formula, space group, system, functional, remark, net magnetic moment μ [μB/atom]
B19 TiAu martensite, -, at 7.5 gigapascals, r2SCAN meta-GGA, doubtful, 0.5
RhCoRu2Ni2, #8, at 16 gigapascals, GGA-PBEsol, -, 0.3
Hf2Fe7, #12, shear strain of +2.25% between the [100] and [010] directions, r2SCAN meta-GGA, -, 1.7
ordered PuSe0.25S0.75, #221, "(001) biaxial strain, ε = +1.6%", GGA-PBEsol, -, 2.8